Calculations on a surface Co atom (bonded to 9 Co, and to Zn of the adsorbate; level with the adsorbate-free surface's top heavy atom; one of 3 alike) beside the adsorbed product of the step ZnEt2 → ZnEt* + Et* on clean Co(0001) surface (adsorbed at a surface density of 1.19 × 10¹⁴ per cm²) with PBEsol ΔSCF on r2SCAN+rVV10 geometries (remark: its lab check passed, but had no case like this; the product may have lower forms; about the mean of a spin-split line) yield a ΔE_B(Co 2p3/2) relative to the substrate line of -0.13 eV.